DFT results

An O atom (bonded to Mo, and to In of the surface) of intact adsorbed MoO2Cl2 on C-type (bixbyite) In$_{2}$O$_{3}$(111) without adsorbates (adsorbed at an areal density of 0.56/nm²) was studied in r²SCAN ΔSCF on r²SCAN+rVV10 geometries (remark: its lab check passed, but had no case like this; at best metastable, as a reacted form is lower), where its O 1s initial-state shift vs. the substrate line equals 1.41 eV.